DFT results

Formula, Space group, Case, experimental value, Method, Remark, Result
ordered Ti0.5Hf0.5O2, "I4_1/a, #88", -, -, SevenNet-0 (machine-learned potential), -, lowest optical-branch frequency at the BZ center (negative for an imaginary mode) 117.7 cm-1
Hf4AsC2S, "P-6m2, #187", lattice fixed to that of Hf4AuC2S, -, hybrid DFT (HSE06), -, computed bandgap energy 0.00 eV
ordered Sr0.25Ca0.75O, "Pm-3m, #221", "(001) in-plane biaxial strain of +3%, no out-of-plane cell relaxation", -, DFT (r2SCAN), -, total (electronic + ionic) dielectric constant 27.9
SiSSe, Ima2, +1% biaxial strain in the (010) plane, -, r²SCAN+D3(BJ), -, lowest optical-branch frequency at the BZ center (negative for an imaginary mode) 62.54 cm-1
ordered In0.8Al0.2As0.4P0.6, "Imm2, #44", -, -, r²SCAN+rVV10+SOC, doubtful: it includes the strain energy of another functional's geometry, formation energy per atom -0.40 eV/atom
Li2GeSSe2, Imm2, -, -, PET-OMat-S (machine-learned potential), -, cell volume per atom 22.8 Å³/atom
TiVC, P4/nmm, on the lattice of TiVN, -, hybrid DFT (HSE06), -, N(E) within ~0.2 eV of EF 0.465 states/eV per atom
CsLiCu2Br4, I222, -0.5% uniaxial strain along [100], -, DFT (PBEsol), -, lowest optical-branch frequency at the BZ center (negative for an imaginary mode) 14.22 cm-1; average ε∞ 3.352; mean long-wavelength refractive index 1.831
NbRu5, "P-62m, #189", -, -, hybrid DFT (HSE06), without LO-TO splitting, ω_max(Γ) 233 cm-1
AgInSn, I4mm, -, -, DFT (PBEsol), doubtful, N(E) within ~0.2 eV of EF 0.460 states/eV per atom; average electron speed at the Fermi level 10.56 10⁵ m/s
Y2Zn2NiPtGe4, "C222, #21", -, -, WC, -, N(E) within ~0.4 eV of EF 0.238 states/eV per atom
GaAl3N3P, Cm, +3% biaxial strain in the (010) plane, -, DFT (PBEsol), without LO-TO splitting, ω_max(Γ) 623 cm-1
Na2TlPO4, "I-42m, #121", -, -, AM05, -, GH 13.75 GPa; E_Hill 37.79 GPa; C11 103.3 GPa; C12 30.26 GPa; C13 39.70 GPa
Zr2N, "I4_1/amd, #141", under biaxial strain of +4.5% in the (001) plane, -, HSEsol, -, cell volume per atom 16.8 Å³/atom
SrPdH4, "Immm, #71", -, -, HSEsol, without LO-TO splitting, ω_max(Γ) 1989 cm-1
YNi4Cu, "F-43m, #216", -, -, hybrid DFT (HSE06), -, cell volume per atom 13.2 Å³/atom
In2CO, "I-42d, #122", -, -, DFT (PBEsol), -, N(E) within ~0.2 eV of EF 0.130 states/eV per atom
delafossite CuInO2, R-3m, +0.75% uniaxial strain along [11-20], -, hybrid DFT (HSE06), -, computed bandgap energy 1.69 eV
ordered Mg0.4Cd0.6S, "R-3m, #166", "(10-10) in-plane biaxial strain of +2%, no out-of-plane cell relaxation", -, DFT (PBEsol), -, computed lowest direct bandgap 1.232 eV
Hf2PtS4Se2, "C2/m, #12", -, -, HSE06+D3(BJ), -, formation energy per atom -1.32 eV/atom
CaSbNO2, "Ima2, #46", lattice fixed to that of SrSbNO2, -, DFT (PBEsol), without LO-TO splitting, ω_max(Γ) 766 cm-1
stibnite (Sb2S3), "Pnma, #62", -, formation enthalpy = -158 kJ/mol (orthorhombic), PBEsol+D3(BJ), doubtful: it includes the strain energy of another functional's geometry, formation energy per atom -0.36 eV/atom
BaZrP2O8, P-3m1, -, -, hybrid DFT (HSE06), -, lowest optical-branch frequency at the BZ center (negative for an imaginary mode) -38.73 cm-1
WTaAl6, "C2/m, #12", -, -, DFT (r2SCAN), -, average nearest-neighbor distance at the 12-coordinate W site 2.779 Å
Ta3Cr2, I4/mmm, -, -, DFT (LDA), -, N(E) within ~0.2 eV of EF 1.049 states/eV per atom
B4P3Sb, "Amm2, #38", uniaxial strain ∥ [100]: +1.5%, -, DFT (r2SCAN), -, distance from B to its farthest first-shell neighbor 2.190 Å; mean transverse normal strain -0.182 %
In2GaAl3As6, P-4m2, on the lattice of In2GaAl3Sb6, -, DFT (r2SCAN), -, nearest-neighbor distance averaged over all atoms 2.700 Å; average nearest-neighbor distance at the 4-coordinate As site 2.727 Å
Cs3Au3P2, "R-3m, #166", uniaxial strain ∥ [11-20]: +2.25%, -, hybrid DFT (HSE06), without LO-TO splitting, ω_max(Γ) 299 cm-1
Cs2PoI6, "I4/m, #87", -, -, DFT (PBEsol), -, D_calc 5.104 g cm⁻³; nearest-neighbor distance averaged over all atoms 3.217 Å; a 8.252 Å; c 11.81 Å; average nearest-neighbor distance at the 8-coordinate Cs site 4.069 Å
fluorite-type NiSi2, -, -, -, DFT (PBEsol), -, lowest optical-branch frequency at the BZ center (negative for an imaginary mode) 310.4 cm-1
Pt4GaGe, P4/mmm, -, -, DFT (PBEsol), -, lowest optical-branch frequency at the BZ center (negative for an imaginary mode) 90.01 cm-1; 300 K lattice-scattering resistivity in the basal plane 3.465 micro-ohm cm; phonon-limited resistivity along the c axis at room temperature 3.451 micro-ohm cm; electron-phonon interaction constant lambda 0.102; mean free path le of conduction electrons at room temperature 53.79 nm
Ir2CuZn, P4mm, -, -, OFR2, -, N(E) within ~0.2 eV of EF 0.722 states/eV per atom; average electron speed at the Fermi level 3.610 10⁵ m/s